Simulation summary

Q: What does hybrid DFT (HSE06) give for V_O defect in amorphous InGaZnO4 generated with a cooling rate of 3 K/ps (168-atom sample no. 4) (remark: a learned potential made the glass; not checked against measurements)?
A: The macroscopic migration barrier, highest saddle on the easiest long-range path minus deepest-site energy, q = +2 is 2.12 eV.

Task: estimate the DFT (r2SCAN) result for interstitial hydrogen in amorphous indium gallium zinc oxide (In:Ga:Zn = 2:3:1) (174-atom sample no. 6) (remark: a learned potential made the glass; the activation energy is too high, to judge by measurements).
Answer: macroscopic migration barrier, highest saddle on the easiest long-range path minus deepest-site energy, q = +1 1.46 eV